Computed values

When RbNaN4 [I41/amd] is calculated with DFT (r2SCAN), the N 2p partial density of states at the Fermi level per eV per N atom is 0.47.

We ran DFT (r2SCAN) on LaAg2GaSn [P4/nmm] and found that its G is 28.9 GPa, its elastic modulus is 77.2 GPa, its Poisson's ratio (μ) is 0.34, its calculated density is 7.89 g cm⁻³, its bulk modulus under hydrostatic loading is 78.5 GPa and its universal anisotropy index A^U is 0.23.

We ran DFT (r2SCAN) on ZrCoGa5 [P4/mmm] and found that its average net Bader charge per Zr atom is 1.34 e, its average net Bader charge per Co atom is -0.56 e and its average net Bader charge per Ga atom is -0.16 e.

When LiNiPdF6 [P42nm] is calculated with r2SCAN+U, the Curie-Weiss temperature θCW is -39 K.

When RbCaNpCl6 [P-31c] is calculated with r2SCAN+rVV10 shifted to the HSE06 gap, the no(589 nm) is 1.64 and the refractive index nc at 589 nm is 1.61.

When Mg8RuAg2 [C2/m] is calculated with DFT (r2SCAN), the average net Bader charge per Mg atom is 1.41 e, the average net Bader charge per Ru atom is -5.53 e and the average net Bader charge per Ag atom is -2.89 e.

When Ba2Rh2Ga3 [C2/m] is calculated with DFT (r2SCAN), the number of electrons in occupied 4p states per Ga atom is 2.3 and the EF-referenced center of mass of the occupied Ga 4p partial DOS is -2.81 eV.

We ran DFT (r2SCAN) on NaAgZnF4 [Imma] and found that its nearest-neighbour Zn–F distance is 1.97 angstrom, its nearest-neighbour Na–F distance is 2.26 angstrom and its nearest-neighbour Ag–F distance is 2.31 angstrom.

When C14H8O3 [P2_12_12] is calculated with r2SCAN+rVV10, the hull distance is 233 meV per atom, the cohesive energy is 5.58 eV atom⁻¹ and the calculated density is 1.59 g cm⁻³.

We ran DFT (r2SCAN) on YTi2Rh3 [P4/mmm] and found that its number of electrons in occupied 4d states per Y atom is 2.1, its EF-referenced center of mass of the occupied Y 4d partial DOS is -2.08 eV, its number of electrons in occupied 3d states per Ti atom is 2.7, its EF-referenced center of mass of the occupied Ti 3d partial DOS is -2.88 eV, its number of electrons in occupied 4d states per Rh atom is 8.3 and its EF-referenced center of mass of the occupied Rh 4d partial DOS is -3.19 eV.

We ran DFT (r2SCAN) on Sr2PdAuAs2 [P-6m2] and found that its volume-normalized absorption cross section of a small nanosphere in water (400–700 nm) is 16 μm²/μm³ and its volume-normalized absorption cross section of a small nanosphere in water (700–1350 nm) is 9.4 μm²/μm³.

When SrPt4In [F-43m] is calculated with DFT (r2SCAN), the bulk modulus K is 147 GPa.

When C8H8Cu3Na2O16 [P-1] is calculated with r2SCAN+rVV10, the hydrostatic pressure coefficient of the energy gap is 25.4 meV/GPa, the computed volume deformation potential of the band gap aV is -0.43 eV, the computed direct-gap volume deformation potential aV is -0.40 eV, the logarithmic volume derivative of the magnetic moment is 0.04 and the bulk modulus under hydrostatic loading is 16.7 GPa.

When LiRaB3S6 [Cc] is calculated with DFT (r2SCAN), the V/N is 23.4 Å3/atom.

We ran r2SCAN+rVV10 shifted to the HSE06 gap on K4CePr3S8 [R-3m] and found that its no(589 nm) is 2.10 and its refractive index nc at 589 nm is 1.99.

We ran DFT (r2SCAN) on BaMg11Zn [C2/m] and found that its product of resistivity and electron mean free path along the least favourable axis is 26.2 ×10⁻¹⁶ Ω m².

When LaYNiIr [Amm2] is calculated with DFT (r2SCAN), the perceptual lightness L* is 80, the CIE 1976 a* coordinate is -1, the b* value is 2 and the C*ab is 2.

When Ca4SbI5 [C2/m] is calculated with r2SCAN+SOC, the VB spin splitting is 0.00 meV, the linear spin-splitting coefficient for holes is 0.00 eV Å, the conduction-band spin splitting Δc is 0.00 meV and the spin-splitting coefficient αCB is 0.00 eV Å.

When Tl3GeF7 [Cm] is calculated with r2SCAN+rVV10, the in-plane electron mass is 0.67 m0, the electron DOS mass mde is 1.5 m0, the effective DOS Nc (T = 300 K) is 4.4e+19 per cm³, the energy distance from the lowest conduction band to the next is 1.05 eV, the hole mass is 1.6 m0 and the hole mass mh along the layers is 2.2 m0.

We ran r2SCAN+U on beta-U3O8 and found that its electron DOS mass mde is 46 m0, its effective DOS Nc (T = 300 K) is 7.7e+21 per cm³, its separation between the lowest conduction band and the next one of the same spin is 0.00 eV, its hole DOS mass mdh is 36 m0, its effective DOS Nv (T = 300 K) is 5.5e+21 per cm³ and its ΔE to next VB (same spin) is 0.00 eV.

We ran DFT (r2SCAN) on AgMnPtO6 [C2/c] and found that its Vzz at the Ag nucleus is -11.5 ×10²¹ V/m², its EFG asymmetry (Ag) is 0.40, its Vzz at the Mn nucleus is 1.18 ×10²¹ V/m², its EFG asymmetry (Mn) is 0.11, its modulus of the manganese nuclear quadrupole coupling e²Qq/h is 9.43 MHz and its highest Mn NQR frequency is 2.82 MHz.

When Rb2SeI2Cl4 [I4/m] is calculated with r2SCAN+rVV10, the nearest-neighbour Se–Cl distance is 2.42 angstrom, the nearest-neighbour Se–I distance is 2.79 angstrom and the nearest-neighbour Rb–Cl distance is 3.53 angstrom.

We ran r2SCAN shifted to the HSE06 gap on Sr3Y(BO3)3 [R-3] and found that its no(589 nm) is 1.72 and its refractive index nc at 589 nm is 1.74.

We ran DFT (r2SCAN) on Ag2Ru2O7 [C2/m] and found that its CBM effective mass is 5.60 m0.